* InGaZnO4 (R3m) containing 1.4×10²¹ cm⁻³ of Hf_Zn defects (11.1% of Zn sites), Ga/Zn layer-ordered crystal, periodic neutral dopants, pristine r2SCAN cell, no SOC: TASK on r2SCAN geometries (remark: the same calculation in HSE06 missed its lab check) rise of the absorption edge (undoped host with as many electrons in rigid bands) 1.798 eV, optical effective mass (undoped host with as many electrons in rigid bands) 0.639 m_e, unscreened plasma energy (undoped host with as many electrons in rigid bands) 2.43 eV
* Fd-3m Ge_(1−x)Ga_x with x = 0.781% (3.4×10²⁰ substitutional Ga atoms per cm³), non-SOC calculation, ordered array of neutral impurities, host at its undoped r2SCAN lattice constants, conduction band edge defined at L: LAK on r2SCAN geometries (remark: the same calculation in HSE06 missed its lab check) rise of the absorption edge (undoped host with as many holes in rigid bands) 0.406 eV, optical effective mass (undoped host with as many holes in rigid bands) 0.279 m_e, unscreened plasma energy (undoped host with as many holes in rigid bands) 1.30 eV
* SnO2 (P42/mnm) with Ta on 4.17% of the Sn sites (1.1×10²¹ cm⁻³), periodic array of neutral dopants, at the undoped r2SCAN lattice, no spin-orbit coupling: LAK on r2SCAN geometries (remark: the same calculation in HSE06 missed its lab check) rise of the absorption edge (undoped host with as many electrons in rigid bands) 1.445 eV, optical effective mass (undoped host with as many electrons in rigid bands) 0.408 m_e, unscreened plasma energy (undoped host with as many electrons in rigid bands) 1.97 eV
* Ge (Fd-3m) with Te on 1.85% of the Ge sites (8.1×10²⁰ cm⁻³), periodic array of neutral dopants, at the undoped r2SCAN lattice, no spin-orbit coupling, conduction band edge taken at L: LAK on r2SCAN geometries (remark: the same calculation in HSE06 missed its lab check) rise of the absorption edge (undoped host with as many electrons in rigid bands) 0.532 eV, optical effective mass (undoped host with as many electrons in rigid bands) 0.225 m_e, unscreened plasma energy (undoped host with as many electrons in rigid bands) 3.15 eV
* Fd-3m Ge_(1−x)P_x with x = 0.781% (3.4×10²⁰ substitutional P atoms per cm³), non-SOC calculation, ordered array of neutral impurities, host at its undoped r2SCAN lattice constants, conduction band edge defined at L: r2SCAN (remark: the same calculation in HSE06 missed its lab check) rise of the absorption edge (undoped host with as many electrons in rigid bands) 0.373 eV, optical effective mass (undoped host with as many electrons in rigid bands) 0.146 m_e, unscreened plasma energy (undoped host with as many electrons in rigid bands) 1.80 eV
* InGaZnO4 (R3m) containing 1.4×10²¹ cm⁻³ of Si_Ga defects (11.1% of Ga sites), Ga/Zn layer-ordered crystal, periodic neutral dopants, pristine r2SCAN cell, no SOC: TASK on r2SCAN geometries (remark: the same calculation in HSE06 missed its lab check) rise of the absorption edge (undoped host with as many electrons in rigid bands) 1.265 eV, optical effective mass (undoped host with as many electrons in rigid bands) 0.476 m_e, unscreened plasma energy (undoped host with as many electrons in rigid bands) 1.99 eV
* Si-substituted GaAs (F-43m, 3.7% Si occupancy on the As site, 8.1×10²⁰ cm⁻³), periodic dopants in charge state q = 0, undoped lattice parameters from r2SCAN, w/o SOC: TASK on r2SCAN geometries (remark: the same calculation in HSE06 missed its lab check) rise of the absorption edge (undoped host with as many holes in rigid bands) 0.465 eV, optical effective mass (undoped host with as many holes in rigid bands) 0.404 m_e, unscreened plasma energy (undoped host with as many holes in rigid bands) 1.67 eV
* Te-substituted InAs (F-43m, 3.12% Te occupancy on the As site, 5.6×10²⁰ cm⁻³), neutral dopants in a periodic supercell, lattice constants fixed at the undoped r2SCAN+rVV10 values, without SOC: LAK on r2SCAN geometries (remark: the same calculation in HSE06 missed its lab check; the sampled k-points may miss some valleys) rise of the absorption edge (undoped host with as many electrons in jellium) 1.282 eV, optical effective mass (undoped host with as many electrons in jellium) 0.251 m_e, unscreened plasma energy (undoped host with as many electrons in jellium) 1.75 eV
* InGaZnO4 (R3m) containing 1.4×10²¹ cm⁻³ of Sn_In defects (11.1% of In sites), Ga/Zn layer-ordered crystal, periodic neutral dopants, pristine r2SCAN cell, no SOC: TASK on r2SCAN geometries (remark: the same calculation in HSE06 missed its lab check) rise of the absorption edge (undoped host with as many electrons in rigid bands) 1.265 eV, optical effective mass (undoped host with as many electrons in rigid bands) 0.476 m_e, unscreened plasma energy (undoped host with as many electrons in rigid bands) 1.99 eV
* InGaZnO4 (R3m) with [Zr_Ga] = 7.7×10²⁰ cm⁻³ (6.25% of all Ga sites), Ga/Zn layer-ordered crystal, periodic neutral dopants, pristine r2SCAN cell, no SOC: TASK on r2SCAN geometries (remark: the same calculation in HSE06 missed its lab check) rise of the absorption edge (undoped host with as many electrons in rigid bands) 0.922 eV, optical effective mass (undoped host with as many electrons in rigid bands) 0.402 m_e, unscreened plasma energy (undoped host with as many electrons in rigid bands) 1.62 eV
* GaAs (F-43m) with Te on 3.7% of the As sites (8.1×10²⁰ cm⁻³), periodic array of neutral dopants, at the undoped r2SCAN lattice, no spin-orbit coupling: r2SCAN (remark: the same calculation in HSE06 missed its lab check) rise of the absorption edge (undoped host with as many electrons in rigid bands) 0.826 eV, optical effective mass (undoped host with as many electrons in rigid bands) 0.204 m_e, unscreened plasma energy (undoped host with as many electrons in rigid bands) 2.34 eV
* Ge-substituted InAs (F-43m, 3.7% Ge occupancy on the As site, 6.6×10²⁰ cm⁻³), neutral dopants in a periodic supercell, lattice constants fixed at the undoped r2SCAN+rVV10 values, without SOC: HSE06 on r2SCAN geometries (remark: this method missed its lab check) rise of the absorption edge 0.322 eV, optical effective mass of the holes 0.453 m_e, unscreened plasma energy 1.42 eV
* InP (F-43m) with Si on 3.7% of the In sites (7.3×10²⁰ cm⁻³), periodic array of neutral dopants, at the undoped r2SCAN+rVV10 lattice, no spin-orbit coupling: LAK on r2SCAN geometries (remark: the same calculation in HSE06 missed its lab check) rise of the absorption edge (undoped host with as many electrons in rigid bands) 0.924 eV, optical effective mass (undoped host with as many electrons in rigid bands) 0.302 m_e, unscreened plasma energy (undoped host with as many electrons in rigid bands) 1.82 eV
* β-Ga2O3 (C2/m) with Sn on 4.17% of the Ga sites (1.6×10²¹ cm⁻³), periodic array of neutral dopants, site beside 6 O, at the undoped r2SCAN lattice, site symmetry m, no spin-orbit coupling: LAK on r2SCAN geometries (remark: the same calculation in HSE06 missed its lab check) rise of the absorption edge (undoped host with as many electrons in rigid bands) 1.350 eV, optical effective mass (undoped host with as many electrons in rigid bands) 0.483 m_e, unscreened plasma energy (undoped host with as many electrons in rigid bands) 2.13 eV
* Ce-substituted beta-Ga2O3 (C2/m, Ga-site fraction 2.5%, dopant concentration 9.5×10²⁰ cm⁻³), periodic neutral impurity centers, 6 O in the first coordination shell, pristine r2SCAN lattice vectors, non-SOC calculation: LAK on r2SCAN geometries (remark: the same calculation in HSE06 missed its lab check; dopant states pin the Fermi level, so the carrier count is an estimate) rise of the absorption edge (undoped host with as many electrons in rigid bands) 0.479 eV, optical effective mass (undoped host with as many electrons in rigid bands) 0.339 m_e, unscreened plasma energy (undoped host with as many electrons in rigid bands) 1.00 eV
* ZnO (P63mc) with In on 2.78% of the Zn sites (1.2×10²¹ cm⁻³), periodic array of neutral dopants, at the undoped r2SCAN lattice, no spin-orbit coupling: HSE06 on r2SCAN geometries (remark: this method missed its lab check) rise of the absorption edge (undoped host with as many electrons in rigid bands) 1.320 eV, optical effective mass (undoped host with as many electrons in rigid bands) 0.447 m_e, unscreened plasma energy (undoped host with as many electrons in rigid bands) 1.90 eV
* InGaZnO4 (R3m) with Ti on 25% of the Zn sites (3.1×10²¹ cm⁻³), crystal with Ga and Zn in separate layers, periodic array of neutral dopants, at the undoped r2SCAN lattice, no spin-orbit coupling: LAK on r2SCAN geometries (remark: the same calculation in HSE06 missed its lab check; dopant states pin the Fermi level, so the carrier count is an estimate) rise of the absorption edge (undoped host with as many electrons in rigid bands) 1.764 eV, optical effective mass (undoped host with as many electrons in rigid bands) 0.610 m_e, unscreened plasma energy (undoped host with as many electrons in rigid bands) 2.35 eV
* InGaZnO4 (R3m) with [Ti_Ga] = 4.9×10²⁰ cm⁻³ (4% of all Ga sites), Ga/Zn layer-ordered crystal, periodic neutral dopants, pristine r2SCAN cell, no SOC: r2SCAN (remark: the same calculation in HSE06 missed its lab check) rise of the absorption edge (undoped host with as many electrons in rigid bands) 0.794 eV, optical effective mass (undoped host with as many electrons in rigid bands) 0.354 m_e, unscreened plasma energy (undoped host with as many electrons in rigid bands) 1.38 eV
* heavily hafnium-doped β-Ga2O3 (C2/m) with dopants occupying 4.17% of the gallium sites (1.6×10²¹ atoms/cm³), neutral dopant in a periodic supercell, site coordinated by 6 O, undoped r2SCAN lattice parameters, C_s site symmetry, without SOC: LAK on r2SCAN geometries (remark: the same calculation in HSE06 missed its lab check) rise of the absorption edge (undoped host with as many electrons in rigid bands) 1.350 eV, optical effective mass (undoped host with as many electrons in rigid bands) 0.483 m_e, unscreened plasma energy (undoped host with as many electrons in rigid bands) 2.13 eV
* InAs (F-43m) with Cd on 3.12% of the In sites (5.6×10²⁰ cm⁻³), periodic array of neutral dopants, at the undoped r2SCAN+rVV10 lattice, no spin-orbit coupling: HSE06 on r2SCAN geometries (remark: this method missed its lab check) rise of the absorption edge 0.369 eV, optical effective mass of the holes 0.450 m_e, unscreened plasma energy 1.30 eV
* Fd-3m Ge_(1−x)Tl_x with x = 0.781% (3.4×10²⁰ substitutional Tl atoms per cm³), non-SOC calculation, ordered array of neutral impurities, host at its undoped r2SCAN lattice constants, conduction band edge defined at L: LAK on r2SCAN geometries (remark: the same calculation in HSE06 missed its lab check) rise of the absorption edge 0.299 eV, optical effective mass of the holes 0.295 m_e, unscreened plasma energy 1.26 eV
* bulk InAs (F-43m) in which Mg substitutes for 6.25% of the In (N_Mg = 1.1×10²¹ cm⁻³), neutral dopants in a periodic supercell, lattice constants fixed at the undoped r2SCAN+rVV10 values, without SOC: r2SCAN (remark: the same calculation in HSE06 missed its lab check) rise of the absorption edge (undoped host with as many holes in rigid bands) 0.555 eV, optical effective mass (undoped host with as many holes in rigid bands) 0.499 m_e, unscreened plasma energy (undoped host with as many holes in rigid bands) 1.75 eV
* InGaZnO4 (R3m) containing 1.4×10²¹ cm⁻³ of Si_Zn defects (11.1% of Zn sites), Ga/Zn layer-ordered crystal, periodic neutral dopants, pristine r2SCAN cell, no SOC: r2SCAN (remark: the same calculation in HSE06 missed its lab check) rise of the absorption edge (undoped host with as many electrons in rigid bands) 1.882 eV, optical effective mass (undoped host with as many electrons in rigid bands) 0.639 m_e, unscreened plasma energy (undoped host with as many electrons in rigid bands) 2.42 eV
* Ge (Fd-3m) substitutionally doped with 1.4×10²¹ cm⁻³ Te (3.12 at.%), non-SOC calculation, ordered array of neutral impurities, host at its undoped r2SCAN lattice constants, conduction band edge defined at L: HSE06 on r2SCAN geometries (remark: this method missed its lab check) rise of the absorption edge (undoped host with as many electrons in rigid bands) 0.764 eV, optical effective mass (undoped host with as many electrons in rigid bands) 0.244 m_e, unscreened plasma energy (undoped host with as many electrons in rigid bands) 3.93 eV